Calculated properties

compound & case & theory & remark & smallest bonded Ni–Al distance [Å] & length of the longest nickel–aluminum bond [Å] & length of the shortest nickel–nickel bond [Å] & longest Ni–Ni bond [Å] & nickel–sulfur bond distance to the adsorbate [Å] \\
\hline
clean NiAl(110) slab & surface Ni atom (bonded to 6 Al and 3 Ni, and to S of the adsorbate; 0.1 Å below the adsorbate-free surface's top heavy atom; one of 2 alike) beside reacted COS (split into CO (on Ni) and S (on Al and Ni)), 1.08 nm⁻² coverage & r2SCAN+rVV10 & other products may be lower & 2.35 & 2.57 & 2.73 & 2.79 & 2.25 \\